Cs₂CdGeCl₆ in Fm3̄m, cubic | r2SCAN+SOC | spin splitting of the valence band 0.00 meV | valence-band linear Rashba/Dresselhaus spin-splitting coefficient 0.00 eV Å | spin splitting ΔCB 0.00 meV | linear spin-splitting coefficient of the conduction band 0.00 eV Å
LiAgGeO3 in Pnma | r2SCAN+SOC | spin splitting of the valence band 0.00 meV | valence-band linear Rashba/Dresselhaus spin-splitting coefficient 0.00 eV Å | spin splitting ΔCB 0.00 meV | linear spin-splitting coefficient of the conduction band 0.00 eV Å
BaHfGe₂O₇ in C2, monoclinic | r2SCAN+SOC | spin splitting of the valence band 0.00 meV | spin splitting ΔCB 0.00 meV
Sr₅SnTe₆ in C2/m, monoclinic | r2SCAN+SOC | spin splitting of the valence band 0.00 meV | valence-band linear Rashba/Dresselhaus spin-splitting coefficient 0.00 eV Å | spin splitting ΔCB 0.00 meV | linear spin-splitting coefficient of the conduction band 0.00 eV Å
Ca(AsF6)2 in P-4m2 | r2SCAN+SOC | spin splitting of the valence band 0.00 meV | spin splitting ΔCB 0.00 meV
GaSnO₂Cl in P2₁/m, monoclinic | r2SCAN+SOC | spin splitting of the valence band 0.00 meV | valence-band linear Rashba/Dresselhaus spin-splitting coefficient 0.00 eV Å | spin splitting ΔCB 0.00 meV | linear spin-splitting coefficient of the conduction band 0.00 eV Å
C-type RhP3O9 in Cc | r2SCAN+SOC | spin splitting of the valence band 6 meV | spin splitting ΔCB 0.00 meV
SrTiSi₃O₉ in P6̄c2, hexagonal | r2SCAN+SOC | spin splitting of the valence band 7 meV | spin splitting ΔCB 0.00 meV
Sr₃Sc(BO₃)₃ in R3̄, rhombohedral | r2SCAN+SOC | spin splitting of the valence band 0.00 meV | valence-band linear Rashba/Dresselhaus spin-splitting coefficient 0.00 eV Å | spin splitting ΔCB 0.00 meV | linear spin-splitting coefficient of the conduction band 0.00 eV Å
Mg₂PdH₄ in C2/c, monoclinic | r2SCAN+SOC | spin splitting of the valence band 0.00 meV | valence-band linear Rashba/Dresselhaus spin-splitting coefficient 0.00 eV Å | spin splitting ΔCB 0.00 meV | linear spin-splitting coefficient of the conduction band 0.00 eV Å
NaMg₄Os₂H₁₃ in P6₃/mmc, hexagonal | r2SCAN+SOC | spin splitting of the valence band 0.00 meV | valence-band linear Rashba/Dresselhaus spin-splitting coefficient 0.00 eV Å | spin splitting ΔCB 0.00 meV | linear spin-splitting coefficient of the conduction band 0.00 eV Å
In₂GeTe₄ in I4̄, tetragonal | r2SCAN+SOC | spin splitting of the valence band 93 meV | spin splitting ΔCB 5 meV | linear spin-splitting coefficient of the conduction band 0.24 eV Å